Simulation summary

Task: estimate the r²SCAN+rVV10 result for EtSH adsorbed on α-cristobalite SiO2(101) with 4.9 OCH3 per nm² (coverage 0.61 per nm², intact) (remark: distant slab atoms move, so it may depend on the cell's size; at best metastable, as a reacted form is lower in r2SCAN+rVV10).
Answer: smallest interatomic distance between non-bonded adsorbate S and surface O atoms 3.11 Å